compound & symmetry & case & theory & remark & isotropic ¹⁷⁷Hf hyperfine coupling a [MHz] & axial ¹⁷⁷Hf hyperfine coupling b (A∥ = a + 2b) [MHz] \\
\hline
monoclinic hafnium(IV) oxide & P21/c & F–Y complex (F_O–Y_Hf), charge +1, spin 1/2, on the O site with 3 Hf at a mean 2.08 Å, about C1 symmetry, nucleus: Hf with 7 O at 2.04 to 2.25 Å, 3.49 Å from the atom with the most spin & r²SCAN on HSE06 geometries & the isotropic part lacks core polarization & -5.54 & -0.06 \\
hafnium zirconate & Pc & La–Sc complex (La_Zr–Sc_Hf), polar orthorhombic phase, Hf and Zr in alternate (001) planes, charge -1, spin 1/2, about C1 symmetry, nucleus: Hf with 7 O at 2.03 to 2.26 Å, 3.98 Å from the atom with the most spin & r²SCAN on HSE06 geometries & this charge is never the stable one; the isotropic part lacks core polarization & 12.1 & 4.25 \\